Simulation summary

| Formula | Symmetry | System | Theory | Result |
|---|---|---|---|---|
| NiSi | - | (100) film, about 8 Å thick | PBEsol | average DOS within approximately ±0.2 eV of the Fermi level 0.561 states/eV per atom |
| HfZrNbN3 | Imm2 | (010) surface, 4.5 Å film | PBEsol | average DOS within approximately ±0.2 eV of the Fermi level 0.457 states/eV per atom |
| Fe₃Ni₂(001) surface | Immm, orthorhombic | 6.6 Å film | PBEsol | average DOS within approximately ±0.2 eV of the Fermi level 1.021 states/eV per atom; spin polarisation in the vicinity of the Fermi level -62.21 %; largest on-site spin moment 2.599 μB |
| TiVS4 | P2/m | - | LDA | average DOS within approximately ±0.2 eV of the Fermi level 0.593 states/eV per atom |